Calculated properties

Formula & Space group & Method & Theoretical smallest direct gap [eV] & experiment \\
\hline
H2S & P42nm & LDA+SOC & 4.187 & - \\
zinc-blende CdSe & - & GW (G0W0 from PBE) & 1.268 & band gap = 1.7 eV (zincblende, 300 K) \\